Relaxed structures from a DFT study of Ni on Al's site at the threading screw (c-type) dislocation in AlN (P63mc)

They can include metastable forms and reference structures, such as a clean host or a free molecule. Learned potentials proposed many of the starting structures, and made any amorphous part.

The defect in the dipole's cell (Al335N336Ni, net moment 1 μB), relaxed in r2SCAN:
672
Lattice="17.0646 -18.8737 2.4891 20.2065 18.8737 -2.4891 0 0 9.9566" pbc="T T T"
N 26.644 11.685 -1.412
N 15.851 14.315 -1.351
N 17.382 11.667 -1.341
N 20.46 11.692 -1.206
N 23.553 11.695 -1.233
N 18.907 14.405 -1.098
Al 14.232 9.888 -1.036
N 22.004 14.405 -1.043
Al 26.67 9.883 -0.868
Al 15.802 7.222 -0.832
Al 17.353 9.881 -0.773
Al 15.799 12.535 -0.841
N 20.435 17.107 -0.779
Al 18.902 7.189 -0.652
Al 25.114 7.193 -0.744
Al 20.453 9.887 -0.656
Al 23.56 9.889 -0.689
Al 25.118 12.58 -0.671
Al 17.349 4.503 -0.562
Al 22.008 7.189 -0.623
Al 18.898 12.582 -0.627
Al 22.007 12.584 -0.571
Al 20.455 4.495 -0.47
Al 23.571 4.492 -0.523
Al 17.327 15.259 -0.512
Al 20.447 15.274 -0.38
Al 18.905 1.808 -0.236
Al 22.017 1.805 -0.229
N 34.372 1.798 -0.205
N 4.911 4.507 -0.104
Al 1.8 0.883 0.103
Al 4.896 0.884 0.097
N 31.243 1.837 0.075
N 7.978 4.615 0.095
Al 14.12 -0.921 0.197
Al 35.962 0.874 0.166
N 9.333 2.075 0.173
N 32.842 4.52 0.241
Al 26.564 -0.936 0.27
Al 7.939 0.929 0.253
Al 32.793 0.854 0.305
N 9.598 7.208 0.395
Al 15.771 -3.578 0.494
Al 25.08 -3.599 0.508
Al 6.453 3.598 0.483
N 11.157 9.894 0.531
N 11.067 -4.498 0.604
N 29.783 -4.516 0.621
N 11.159 4.504 0.584
Al 29.67 -1.502 0.685
Al 11.064 1.502 0.672
N 29.721 4.501 0.699
Al 12.668 -3.525 0.826
Al 7.98 6.351 0.804
N 12.711 7.206 0.751
Al 26.603 -6.347 0.874
Al 28.078 -3.777 0.911
Al 31.324 3.53 0.928
Al 9.448 3.774 0.881
N 28.191 7.192 0.889
N 14.261 9.902 0.865
N 12.874 1.962 1.036
N 26.635 9.878 1.031
N 7.978 -4.483 1.061
N 31.461 -1.986 1.067
N 26.619 4.493 1.127
N 14.283 4.554 1.091
N 15.819 7.211 1.069
N 17.365 9.9 1.125
N 15.816 12.602 1.053
Al 11.133 -6.281 1.184
Al 29.74 -6.3 1.247
N 9.56 -1.735 1.227
Al 11.119 6.306 1.16
N 18.903 7.182 1.248
N 25.083 7.19 1.152
N 20.452 9.896 1.244
N 23.542 9.897 1.211
N 25.091 12.597 1.231
Al 9.574 -8.986 1.327
N 28.188 1.759 1.257
N 17.347 4.473 1.338
Al 29.784 6.284 1.294
N 21.996 7.184 1.279
Al 12.675 9.002 1.306
N 18.908 12.61 1.272
N 21.999 12.603 1.328
N 4.9 -4.474 1.352
N 20.444 4.472 1.431
N 23.543 4.476 1.38
N 17.353 15.325 1.38
Al 9.565 -3.616 1.516
N 6.425 -1.773 1.533
Al 28.223 8.983 1.474
Al 14.225 11.697 1.452
N 20.448 15.305 1.517
Al 8.017 -6.298 1.557
Al 31.321 -3.705 1.598
N 15.771 1.748 1.575
N 25.069 1.774 1.562
Al 28.207 3.628 1.579
Al 12.705 3.683 1.554
Al 14.237 6.346 1.567
Al 26.661 6.302 1.643
Al 15.788 9.009 1.611
N 3.343 -1.769 1.678
N 34.35 -1.751 1.67
N 18.882 1.767 1.665
N 21.987 1.769 1.673
Al 25.105 8.985 1.721
Al 17.339 11.691 1.738
Al 26.653 11.653 1.67
Al 15.75 14.405 1.71
Al 17.335 6.297 1.807
Al 18.894 8.989 1.794
Al 22.001 8.989 1.833
Al 23.554 11.684 1.845
Al 6.467 -3.608 1.921
Al 15.774 3.607 1.909
Al 20.445 6.291 1.909
Al 23.554 6.293 1.86
Al 20.445 11.687 1.87
N 17.305 -0.931 1.988
N 20.426 -0.925 1.976
N 23.527 -0.932 2.006
N 1.79 0.924 2.004
N 4.896 0.931 2.002
Al 25.108 3.607 1.96
Al 18.879 14.385 1.979
Al 21.999 14.379 2.033
Al 3.355 -3.6 2.082
N 14.097 -0.976 2.118
N 26.562 -0.942 2.132
N 7.943 0.943 2.118
N 35.939 0.923 2.059
Al 18.885 3.6 2.07
Al 21.996 3.599 2.085
Al 7.878 -0.884 2.228
Al 10.667 -0.712 2.207
Al 29.355 0.776 2.205
Al 14.139 0.947 2.184
N 18.864 -14.377 2.343
N 18.874 -3.611 2.256
N 21.988 -3.614 2.27
Al 32.638 -1.064 2.303
Al 4.888 -0.91 2.343
Al 17.318 0.91 2.332
Al 23.529 0.907 2.349
Al 26.533 0.884 2.25
N 32.727 0.888 2.277
Al 20.433 17.07 2.287
N 15.743 -14.377 2.446
N 20.43 -6.296 2.436
N 15.754 -3.617 2.389
N 25.099 -3.623 2.414
Al 1.788 -0.911 2.388
N 29.551 -0.948 2.403
Al 35.926 -0.918 2.394
Al 20.432 0.909 2.363
N 10.974 1.004 2.436
N 6.47 3.623 2.389
N 17.314 -11.688 2.524
N 20.424 -11.68 2.488
N 18.873 -8.99 2.522
N 17.32 -6.298 2.493
N 23.545 -6.304 2.527
N 23.522 -11.646 2.603
N 15.768 -8.999 2.639
N 21.98 -8.978 2.55
N 14.203 -11.672 2.707
N 25.1 -8.995 2.727
N 14.21 -6.337 2.695
N 12.638 -3.679 2.731
Al 15.744 -1.767 2.726
Al 18.872 -1.781 2.661
Al 21.979 -1.784 2.675
Al 3.347 1.781 2.684
N 9.552 3.7 2.74
N 8.025 6.329 2.704
N 26.649 -6.323 2.774
N 28.184 -3.686 2.771
Al 25.059 -1.788 2.793
Al 34.382 1.744 2.825
Al 6.431 1.787 2.778
N 31.292 3.664 2.832
Al 17.316 -15.297 2.893
Al 20.419 -15.295 2.864
N 12.644 -8.989 2.895
Al 20.431 -4.478 2.909
Al 18.875 -12.598 3.041
N 11.08 -11.675 3.01
Al 17.33 -4.478 2.966
Al 23.534 -4.485 2.989
Al 28.117 -1.838 3.044
Al 9.491 1.855 3.047
Al 4.905 4.486 2.971
Al 14.21 -15.302 3.072
Al 15.773 -12.597 3.15
Al 21.97 -12.586 3.082
Al 20.427 -9.887 3.109
Al 18.883 -7.184 3.071
Al 21.977 -7.177 3.093
N 11.085 -6.299 3.086
N 29.779 -6.274 3.149
N 11.16 6.281 3.061
Al 17.334 -9.898 3.151
Al 23.516 -9.869 3.219
N 9.536 -8.987 3.226
Al 15.792 -7.202 3.198
Al 14.244 -4.535 3.178
Al 7.976 4.526 3.226
N 29.739 6.298 3.196
N 12.713 8.978 3.206
Al 14.232 -9.887 3.335
Al 25.074 -7.195 3.268
Al 26.613 -4.515 3.266
Al 12.726 -1.955 3.316
Al 32.891 4.529 3.28
N 14.271 11.682 3.35
Al 12.675 -12.579 3.399
N 9.423 -3.722 3.385
Al 31.371 1.942 3.433
N 28.194 8.991 3.374
Al 26.636 -9.874 3.465
Al 12.681 -7.198 3.483
N 7.957 -6.328 3.457
N 31.323 -3.553 3.462
N 12.672 3.527 3.452
N 28.078 3.719 3.454
N 14.252 6.275 3.462
N 26.611 6.331 3.544
Al 9.567 7.198 3.466
N 15.811 8.98 3.508
Al 11.124 -9.892 3.633
Al 28.192 -7.181 3.567
N 25.082 8.996 3.621
Al 11.129 9.897 3.61
N 17.371 11.684 3.634
N 26.636 11.672 3.571
N 15.848 14.399 3.597
Al 11.102 -4.51 3.67
Al 29.733 -4.47 3.733
Al 11.075 4.501 3.681
N 17.35 6.27 3.705
N 18.908 8.977 3.693
N 21.999 8.984 3.735
N 23.55 11.7 3.746
Al 9.568 -7.206 3.843
N 6.427 -3.575 3.831
N 10.962 -1.371 3.801
N 15.789 3.564 3.8
Al 29.751 4.506 3.764
N 20.447 6.273 3.808
N 23.537 6.278 3.763
Al 12.665 7.196 3.84
N 20.458 11.692 3.771
N 29.613 1.351 3.862
N 25.076 3.575 3.87
Al 14.229 9.892 3.942
N 18.915 14.399 3.881
N 22.011 14.405 3.934
N 3.337 -3.571 3.982
N 18.888 3.572 3.968
N 21.985 3.571 3.985
Al 28.218 7.203 3.958
N 7.899 -0.867 4.075
N 14.131 0.867 4.098
N 26.551 0.863 4.103
Al 14.201 4.491 4.145
Al 15.778 7.194 4.145
Al 26.663 9.878 4.113
Al 15.792 12.586 4.109
Al 7.966 -4.592 4.177
Al 9.285 -2.052 4.209
N 4.875 -0.877 4.242
N 17.313 0.877 4.225
N 23.521 0.874 4.249
Al 26.612 4.588 4.24
Al 25.091 7.218 4.236
Al 17.341 9.886 4.199
N 20.472 17.108 4.19
Ni 30.762 -1.597 4.306
N 1.784 -0.879 4.286
N 35.937 -0.869 4.286
N 32.738 -0.782 4.264
N 20.43 0.879 4.261
Al 12.468 1.769 4.255
Al 27.935 2.04 4.258
Al 18.887 7.188 4.323
Al 20.447 9.887 4.321
Al 23.552 9.897 4.29
Al 25.117 12.583 4.308
Al 4.899 -4.502 4.43
Al 17.317 4.494 4.413
Al 21.995 7.193 4.356
Al 18.898 12.579 4.351
Al 22.006 12.586 4.407
Al 20.436 4.496 4.507
Al 23.541 4.501 4.458
Al 17.352 15.265 4.462
N 15.81 -1.823 4.622
N 18.9 -1.81 4.56
N 22.017 -1.81 4.576
N 3.373 1.808 4.585
Al 15.712 1.804 4.595
Al 20.459 15.274 4.593
Al 6.428 -1.808 4.67
N 25.165 -1.81 4.696
Al 34.359 -1.802 4.689
N 6.512 1.809 4.68
Al 18.867 1.806 4.735
Al 25.071 1.804 4.691
N 34.436 1.827 4.721
N 17.307 -15.267 4.793
N 20.422 -15.263 4.764
N 20.448 -4.498 4.81
Al 3.34 -1.807 4.761
Al 21.981 1.805 4.755
N 18.875 -12.581 4.941
N 17.336 -4.506 4.866
N 23.574 -4.5 4.893
N 28.38 -1.842 4.916
N 9.692 1.858 4.904
N 4.935 4.498 4.874
N 14.185 -15.278 4.967
N 15.758 -12.582 5.049
N 21.985 -12.57 4.983
N 20.437 -9.884 5.01
N 18.887 -7.195 4.971
N 21.999 -7.186 4.995
N 17.329 -9.898 5.051
N 23.545 -9.873 5.119
N 15.79 -7.226 5.096
N 14.269 -4.613 5.074
N 12.915 -2.072 5.148
Al 17.354 -0.882 5.06
Al 20.453 -0.885 5.053
Al 23.573 -0.884 5.09
Al 1.815 0.884 5.081
Al 4.931 0.881 5.085
Al 35.987 0.884 5.135
N 8.055 4.516 5.117
Al 17.302 -17.097 5.199
N 14.212 -9.878 5.234
N 25.116 -7.198 5.166
N 26.7 -4.509 5.158
Al 14.31 -0.926 5.224
Al 26.781 -0.92 5.194
Al 8.124 0.924 5.182
N 32.907 4.616 5.179
N 12.652 -12.543 5.29
Al 18.895 -3.578 5.335
Al 22.002 -3.58 5.347
N 31.534 2.088 5.265
Al 18.87 -14.397 5.42
N 26.672 -9.884 5.364
N 12.651 -7.204 5.386
Al 32.935 0.961 5.365
N 9.611 7.194 5.364
Al 15.765 -14.404 5.521
N 11.093 -9.887 5.534
N 28.244 -7.194 5.465
Al 20.439 -6.276 5.515
Al 15.797 -3.594 5.455
Al 25.113 -3.581 5.503
Al 6.476 3.581 5.477
N 11.159 9.882 5.509
Al 17.331 -11.699 5.601
Al 20.426 -11.688 5.566
Al 18.885 -8.986 5.599
Al 21.979 -8.974 5.631
Al 17.344 -6.285 5.567
Al 23.544 -6.278 5.609
N 11.09 -4.5 5.569
N 29.831 -4.483 5.633
N 11.179 4.501 5.575
Al 23.514 -11.668 5.69
Al 15.798 -9.002 5.719
N 9.539 -7.198 5.744
Al 11.186 -1.497 5.651
Al 29.813 1.516 5.742
N 29.73 4.507 5.67
N 12.707 7.19 5.737
Al 14.236 -11.675 5.78
Al 25.085 -8.983 5.805
Al 14.271 -6.346 5.788
Al 26.649 -6.287 5.845
Al 28.227 -3.526 5.837
Al 9.579 3.53 5.801
Al 8.019 6.295 5.775
N 14.263 9.88 5.841
Al 12.802 -3.768 5.86
N 28.187 7.211 5.859
Al 12.681 -8.993 5.972
N 9.375 -1.957 6.02
Al 31.439 3.78 5.978
N 14.27 4.485 6.027
N 15.813 7.187 6.041
N 26.644 9.902 6.013
N 15.848 12.54 6.01
Al 11.126 -11.679 6.095
Al 11.131 -6.299 6.15
N 7.966 -4.549 6.081
N 28.005 1.961 6.076
N 26.606 4.556 6.144
N 25.079 7.213 6.137
N 17.371 9.874 6.098
Al 29.75 -6.268 6.233
N 12.686 1.739 6.194
Al 11.116 6.285 6.15
N 18.906 7.176 6.224
N 20.456 9.891 6.223
N 23.545 9.906 6.191
N 25.104 12.609 6.207
Al 9.575 -8.99 6.302
N 4.901 -4.468 6.33
N 31.445 -1.656 6.324
N 17.348 4.475 6.316
Al 29.776 6.308 6.263
N 21.997 7.184 6.258
Al 12.677 8.987 6.283
N 18.919 12.595 6.253
N 22.007 12.604 6.307
N 20.449 4.471 6.409
N 23.544 4.473 6.358
Al 14.239 11.67 6.42
N 17.384 15.299 6.37
Al 9.544 -3.676 6.541
Al 31.34 -3.562 6.496
N 15.819 1.775 6.499
Al 12.682 3.62 6.484
Al 14.232 6.3 6.521
Al 28.228 9 6.452
N 20.47 15.302 6.492
Al 8.012 -6.339 6.559
N 34.478 -1.77 6.581
N 6.477 -1.745 6.566
N 25.111 1.747 6.588
N 18.9 1.77 6.637
Al 28.18 3.683 6.612
Al 26.656 6.344 6.643
Al 15.789 8.988 6.583
Al 26.677 11.688 6.648
N 3.366 -1.765 6.662
N 22.004 1.766 6.656
Al 25.109 9.005 6.703
Al 17.361 11.653 6.715
Al 15.843 14.279 6.708
Al 17.338 6.294 6.784
Al 23.557 6.295 6.839
Al 18.901 8.978 6.772
Al 22.006 8.989 6.812
Al 20.458 11.681 6.849
Al 23.566 11.692 6.823
Al 6.474 -3.603 6.9
Al 15.78 3.61 6.887
Al 25.113 3.603 6.939
Al 20.449 6.289 6.887
N 17.351 -0.93 6.966
N 20.456 -0.925 6.954
N 23.579 -0.934 6.985
N 1.82 0.925 6.982
N 4.941 0.932 6.981
N 35.986 0.93 7.041
Al 18.891 3.601 7.044
Al 18.911 14.371 6.958
Al 22.018 14.379 7.011
N 17.321 -17.063 7.099
Al 3.362 -3.598 7.064
N 26.79 -0.984 7.113
N 14.306 -0.94 7.089
N 8.149 0.978 7.103
Al 22.002 3.597 7.066
N 18.891 -3.611 7.236
N 22.004 -3.615 7.247
Al 8.11 -0.943 7.172
Al 11.574 0.723 7.177
Al 14.365 0.887 7.197
Al 26.731 0.933 7.198
N 32.941 0.962 7.216
N 18.878 -14.377 7.321
Al 4.93 -0.908 7.325
Al 33.031 -0.876 7.285
Al 30.279 -0.643 7.267
Al 17.356 0.912 7.306
Al 20.451 0.908 7.341
Al 23.563 0.906 7.334
Al 20.474 17.062 7.277
N 15.765 -14.366 7.421
N 20.439 -6.298 7.415
N 15.778 -3.62 7.361
N 25.124 -3.623 7.397
N 11.278 -0.994 7.409
Al 1.818 -0.909 7.367
Al 36.003 -0.913 7.379
N 6.492 3.618 7.373
N 17.325 -11.684 7.501
N 20.436 -11.684 7.467
N 18.881 -8.991 7.5
N 21.991 -8.987 7.53
N 17.33 -6.3 7.468
N 23.554 -6.302 7.508
N 29.897 1.06 7.538
N 23.546 -11.677 7.587
N 15.777 -8.989 7.618
Al 18.9 -1.781 7.642
Al 22.008 -1.784 7.649
N 14.225 -11.641 7.679
N 25.106 -9.003 7.702
N 14.226 -6.323 7.688
N 26.663 -6.339 7.735
N 12.697 -3.694 7.719
N 28.238 -3.685 7.739
Al 15.817 -1.784 7.747
Al 25.137 -1.774 7.728
Al 3.376 1.782 7.659
Al 6.503 1.769 7.714
N 9.608 3.681 7.707
N 8.037 6.337 7.667
Al 20.434 -15.296 7.841
Al 34.463 1.793 7.849
N 31.342 3.707 7.84
Al 17.33 -15.294 7.871
N 12.648 -8.979 7.873
Al 17.345 -4.483 7.941
Al 20.443 -4.479 7.887
Al 14.234 -15.273 8.037
Al 18.884 -12.597 8.019
N 11.09 -11.661 7.998
Al 18.89 -7.185 8.049
Al 23.547 -4.48 7.971
Al 12.757 -1.848 8.022
Al 4.917 4.479 7.953
Al 15.785 -12.585 8.124
Al 21.982 -12.595 8.063
Al 17.34 -9.894 8.13
Al 20.434 -9.89 8.088
Al 21.985 -7.181 8.072
N 11.09 -6.274 8.051
N 29.787 -6.307 8.132
N 11.163 6.3 8.052
Al 23.528 -9.888 8.195
N 9.54 -8.967 8.204
Al 15.804 -7.196 8.184
Al 25.082 -7.202 8.237
Al 14.273 -4.519 8.205
Al 26.635 -4.536 8.199
Al 31.409 1.869 8.161
Al 8.003 4.538 8.155
N 29.74 6.289 8.163
N 12.714 8.984 8.183
Al 14.243 -9.867 8.315
Al 28.159 -1.957 8.304
Al 9.519 1.959 8.296
Al 32.924 4.533 8.31
N 14.27 11.67 8.322
Al 12.712 -12.523 8.383
Al 26.637 -9.889 8.441
N 31.456 -3.724 8.385
N 9.576 -3.52 8.439
N 12.824 3.724 8.354
N 14.292 6.329 8.422
Al 9.568 7.198 8.449
N 28.196 8.984 8.352
Al 12.685 -7.186 8.457
Al 28.193 -7.196 8.546
N 7.998 -6.269 8.454
N 28.216 3.541 8.508
N 26.648 6.281 8.537
N 15.823 8.993 8.484
Al 11.127 -9.875 8.615
Al 11.146 4.513 8.64
N 25.096 8.984 8.601
Al 11.124 9.885 8.588
Al 11.174 -4.492 8.667
Al 29.783 -4.512 8.678
N 17.365 6.277 8.687
N 23.551 6.271 8.738
N 18.917 8.973 8.673
N 22.005 8.981 8.713
Al 9.585 -7.185 8.834
N 6.459 -3.56 8.791
N 29.913 -1.383 8.799
N 11.283 1.376 8.776
N 15.821 3.577 8.797
N 25.104 3.563 8.831
Al 29.813 4.507 8.763
N 20.458 6.271 8.787
Al 12.681 7.207 8.807
N 18.91 3.572 8.944
Al 28.231 7.194 8.948
N 3.359 -3.57 8.962
N 14.344 0.87 9.044
N 22.006 3.571 8.965
Al 8.048 -4.484 9.135
N 8.117 -0.864 9.087
N 32.979 -0.874 9.133
N 26.742 0.857 9.111
Al 14.282 4.595 9.143
Al 31.59 -2.069 9.219
Al 9.781 -1.765 9.247
N 4.933 -0.875 9.218
N 17.369 0.878 9.205
N 20.458 0.879 9.24
N 23.571 0.874 9.227
Al 12.961 2.056 9.18
Al 26.683 4.494 9.2
N 1.815 -0.88 9.267
N 35.994 -0.883 9.281
Al 28.387 1.773 9.269
Al 4.931 -4.49 9.405
N 18.869 -1.809 9.543
N 21.982 -1.813 9.548
Al 6.535 -1.8 9.586
N 15.731 -1.808 9.649
N 25.066 -1.829 9.622
N 3.348 1.81 9.558
N 6.437 1.825 9.61
Al 15.818 1.81 9.635
Al 25.166 1.8 9.615
N 20.436 -15.262 9.741
Al 3.381 -1.806 9.732
Al 34.442 -1.819 9.722
N 17.323 -15.26 9.772
N 17.31 -4.497 9.844
N 20.43 -4.498 9.788
N 14.216 -15.249 9.943
N 18.878 -12.576 9.92
N 23.543 -4.51 9.87
N 12.549 -1.855 9.879
N 15.766 -12.568 10.026
N 21.989 -12.577 9.963
N 17.323 -9.886 10.03
N 20.432 -9.884 9.988
N 18.875 -7.19 9.951
N 21.986 -7.191 9.971
Al 17.315 -0.88 10.049
Al 20.43 -0.885 10.031
N 23.537 -9.883 10.092
N 15.765 -7.195 10.081
N 25.087 -7.232 10.137
N 26.606 -4.621 10.095
N 14.19 -4.513 10.096
N 27.952 -2.085 10.136
Al 23.525 -0.887 10.057
Al 17.335 -17.09 10.18
N 14.209 -9.87 10.215
N 12.667 -12.542 10.282
N 26.666 -9.889 10.343
Al 18.877 -3.577 10.313
Al 21.982 -3.58 10.326
Al 18.882 -14.394 10.398
N 12.637 -7.193 10.355
N 28.223 -7.211 10.45
Al 15.785 -14.384 10.5
Al 20.429 -11.688 10.544
N 11.092 -9.883 10.512
Al 20.43 -6.276 10.492
Al 17.334 -11.689 10.58
Al 18.881 -8.982 10.578
Al 21.975 -8.978 10.606
Al 17.332 -6.276 10.55
Al 23.529 -6.287 10.582
Al 23.518 -11.674 10.66
Al 15.789 -8.982 10.699
N 9.542 -7.19 10.731
Al 14.244 -11.666 10.767
Al 25.072 -9.002 10.782
Al 14.23 -6.291 10.76
Al 12.678 -8.981 10.951
Al 11.128 -11.677 11.068
N 17.299 -17.066 12.081
